Crystal & Space group & Functional & MLIP-optimized volume [Å³ per atom] & ML-potential formation energy at its own relaxed geometry [eV atom⁻¹] & ML-predicted energy above hull at the ML-relaxed geometry [meV per atom] \\
\hline
BeLaN$_2$ & Immm & a learned potential, which relaxed it where DFT didn't & 12.83 & -1.052 & 186 \\
CaHgMg$_4$ & Cmcm & a learned potential, which relaxed it where DFT didn't & 24.91 & -0.194 & 38 \\
Ca3NiGe & C2/m & a learned potential, which relaxed it where DFT didn't & 26.43 & -0.350 & 83 \\
YIr3Si2 & P6/mmm & a learned potential, which relaxed it where DFT didn't & 15.90 & -0.929 & 70 \\
Be$_2$GeNb$_2$ & P4/mbm & a learned potential, which relaxed it where DFT didn't & 12.99 & -0.269 & 157 \\
LuOs3Si2 & P6/mmm & a learned potential, which relaxed it where DFT didn't & 15.83 & -0.359 & 200 \\
Be$_3$PdSi$_2$Ti$_3$ & P$\bar{6}$2m & a learned potential, which relaxed it where DFT didn't & 12.85 & -0.538 & 48 \\
LuRh$_2$Zn$_3$ & P6/mmm & a learned potential, which relaxed it where DFT didn't & 16.19 & -0.541 & 54 \\